DFT results

Within LAK ΔSCF on r2SCAN geometries, a Zn atom (neighbours O at 1.92, 1.99 and 2.06 Å; H at 1.66 Å; nearest metal Zn at 3.21 Å; 1.66 Å from the defect) at an O vacancy holding one H (charge -1; as H on metal; the missing O was bonded to 1 In, 1 Ga and 2 Zn; nearest metals Zn at 1.9 Å, Ga at 1.9 Å, In at 2.3 Å, Zn at 2.4 Å and Ga at 3.5 Å) in amorphous InGaZnO4 of low density (5.53 g/cm³) (remark: not checked against measurements; a learned potential made the glass; it may ionize in a larger cell; metals trap two of the electrons, and in HSE06 such forms are almost never as stable as charge +1; without the cell's charged background, about 0.2 eV higher per unit of positive charge) is found to have a core-electron binding energy shift ΔCEBE of Zn 2p from the Zn mean in the defect-free film of -0.12 eV.